Calculated properties

When Ag2AuCu5 (space group Imma) is calculated with MACE-MPA-0 (machine-learned potential), the shear modulus (VRH average) is 37.75 GPa, the E_VRH is 102.3 GPa, the Γ-point frequency of the computational cell's topmost phonon branch is 197.2 cm-1, the E − E(Cmmm ordering) is -7.308 meV/atom, the Voigt-Reuss-Hill Poisson ratio ν_VRH is 0.355 and the longitudinal wave velocity of the polycrystalline aggregate is 3.984 km/s.
We ran r2SCAN on Pu2InGe (space group P4/mmm) (remark: not the ground state) and found that its D(E) averaged from about 0.4 eV below to about 0.4 eV above E_F is 1.447 states/eV per atom and its maximum spin magnetic moment on a single atom is 5.336 μ_B.
We ran PBEsol+SOC on Sr3NiN2O (space group P4/mmm) (biaxial ε_∥ = -0.75%, (001) plane) and found that its net magnetization is 0.00 μ_B/atom.
We ran RPA@PBEsol on Co2Pb3 (space group P-3m1) (remark: doubtful: it includes the strain energy of another functional's geometry) and found that its formation energy is 0.41 eV per atom.
We ran PBEsol on ordered ZnS0.5Se0.25Te0.25 (space group P3m1) and found that its formation energy is -0.62 eV per atom.
We ran PBEsol on ordered In0.4Al0.6P0.8Sb0.2 (space group Imm2) and found that its K_0 is 71 GPa.
When ZrPtSi3 (space group P2/m) (at the lattice parameters of ZrNiSi3) is calculated with PBEsol, the calculated bandgap energy is 0.00 eV.
We ran RS-DDH on TeSe3O (space group P1) and found that its calculated bandgap energy is 1.54 eV.
We ran r2SCAN on TaPt6Pb (space group Amm2) and found that its density is 19.61 g/cm3, its average nearest-neighbor distance is 2.748 angstrom, its a-axis lattice constant is 8.000 angstrom, its unit-cell parameter b is 5.703 angstrom and its c is 17.35 angstrom.
We ran HSE06 on ScPb2TaO6 (space group I4/m) (at a pressure of 6 GPa) and found that its a-axis lattice constant is 5.638 angstrom, its c is 8.120 angstrom, its density is 9.474 g/cm3 and its average nearest-neighbor distance is 2.111 angstrom.
When CuV3O8 (space group C2/m) (biaxial ε_∥ = +0.5%, (010) plane) is calculated with PBEsol+DMFT, the largest long-lived d-shell local moment in the paramagnetic state is 0.953 μ_B and the largest equal-time local magnetic moment of any d shell is 1.568 μ_B.
We ran PBEsol on ordered Ta0.5Nb0.5N (space group Imm2) and found that its D(E) averaged from about 0.2 eV below to about 0.2 eV above E_F is 0.082 states/eV per atom.
When V2Al (space group Fmmm) is calculated with PBEsol, the calculated bandgap energy is 0.00 eV.
We ran HSE06 on zinc aluminate spinel ((111) plane strained biaxially by +3.6%, remaining dimensions unchanged) and found that its electron effective mass is 0.34 m0.
We ran SevenNet-l3i5 (machine-learned potential) on AgAu6In2 (space group C2/m) and found that its formation energy is -0.13 eV per atom.
When Cs2Sc2Bi2S (space group I4/mmm) is calculated with rVV10 (remark: without LO-TO splitting), the maximum zone-center phonon frequency (no LO-TO splitting) is 363 cm-1.